HSE06 run on cotunnite (PbCl2) (Pnma), +0.75% shear strain between [010] and [100] finished: conduction-band effective mass = 0.91 m_0
LDA run on InZnSbTe (R3m), on the lattice of ZnInAsTe finished: conduction-band effective mass = 0.08 m_0
vdW-DF2 run on C10H4Cl2N4Se4 (P21/c) finished: conduction-band effective mass = 0.87 m_0
HSE06 run on AlIn2PAs2 (P3m1) finished: conduction-band effective mass = 0.08 m_0
revTPSS run on PdGeS2Se (C2/m), +1.5% biaxial strain in the (010) plane, other dimensions held finished: conduction-band effective mass = 0.43 m_0
mBEEF run on Fr3CsBrCl3 (Amm2) finished: conduction-band effective mass = 0.40 m_0
optB88-vdW run on Cd2MgTe3 (C2), +4.5% shear strain between [100] and [010] finished: conduction-band effective mass = 0.08 m_0
r2SCAN+D4 run on CsInZnSe2 (Cmme) finished: conduction-band effective mass = 0.24 m_0
PBEsol run on MoTa2O8 (Cmm2) finished: conduction-band effective mass = 0.64 m_0
PBEsol run on CdK2Cs2AsP (R-3m), R-3m order with 100% unlike pairs finished: conduction-band effective mass = 0.28 m_0
HISS run on C2N2O6S2 (C2/c) (remark: doubtful) finished: conduction-band effective mass = 4.27 m_0
AM05 run on spinel-type MoLi2O4 finished: conduction-band effective mass = 2.24 m_0
HSE06 run on CdBaNaSb (F-43m) finished: conduction-band effective mass = 0.18 m_0
PBEsol run on Li2MoSe4 (Fd-3m) finished: conduction-band effective mass = 0.33 m_0
LDA run on CdTl2MgF6 (P4/mmm), at 3 GPa finished: conduction-band effective mass = 0.47 m_0
LDA run on LiNbO3-type TiMgO3 (R3c) (remark: doubtful) finished: conduction-band effective mass = 1.88 m_0
GLLB-SC run on CSe2 (P42/mnm), at 1.5 GPa (remark: doubtful) finished: conduction-band effective mass = 0.79 m_0
PBEsol run on CsIH6 (R-3m) finished: conduction-band effective mass = 0.37 m_0
HSE06 run on MgHgZn2TeSe3 (Cm), +3% biaxial strain in the (001) plane, other dimensions held finished: conduction-band effective mass = 0.12 m_0
SCAN run on ordered Sn0.1Ge0.3Si0.6 (Imm2) (remark: doubtful: the gap is so narrow that the bands may be inverted) finished: conduction-band effective mass = 0.27 m_0
r2SCAN run on K2Na4I5Cl (C2/m) finished: conduction-band effective mass = 0.33 m_0
r2SCAN run on Mg2SiS4 (P-3m1), +1% uniaxial strain along [11-20] finished: conduction-band effective mass = 0.34 m_0
r2SCAN run on PbCaLi2Cl6 (R3) finished: conduction-band effective mass = 1.10 m_0
r2SCAN+rVV10 run on P4SO6 (P21/c), at 1 GPa finished: conduction-band effective mass = 1.28 m_0
rev-vdW-DF2 run on W3S2Se4 (P3m1), +1% uniaxial strain along [11-20] finished: conduction-band effective mass = 0.43 m_0
PBEsol run on SiO2 (P6322), -3% uniaxial strain along [1-100], other dimensions held finished: conduction-band effective mass = 0.56 m_0; vs measured: SiO2 (amorphous): electron mass 0.5 m_e (film, tunnelling effective mass, thermally grown thin oxide, Fowler-Nordheim tunnelling)
r2SCAN run on C14H10N4O4 (P-1), -0.8% uniaxial strain along [100] finished: conduction-band effective mass = 3.66 m_0
rVV10 run on C6H11F6N2P (P21/c) finished: conduction-band effective mass = 3.83 m_0
r2SCAN run on Sn2ZrO6 (P-31m) finished: conduction-band effective mass = 0.40 m_0
PBEsol run on WBi2O6 (C2/m), -3% biaxial strain in the (100) plane finished: conduction-band effective mass = 1.67 m_0
MS2 run on Sc2Ba2O5 (P4/mmm) finished: conduction-band effective mass = 0.72 m_0
r2SCAN+D3(BJ) run on C6H4ClNO2 (P-1), at 4.5 GPa finished: conduction-band effective mass = 1.06 m_0